Calculations on K2Li2PtO4 (space group C2/m) with GGA-PBEsol yield a mean electron mass of 4.53 m_e. With SevenNet-0 (machine-learned potential), we obtain for monoclinic Zr$_2$Co$_2$FeNi (space group C2/m, monoclinic) a shear modulus (Hill average) of 45.19 GPa, a Young's modulus (Hill average) of 124.2 GPa, a Poisson's ratio (Hill average) of 0.375, a longitudinal speed of sound in a polycrystal of 5.260 km/s, a transverse speed of sound in a polycrystal of 2.356 km/s and an elastic Debye temperature of 327.5 K.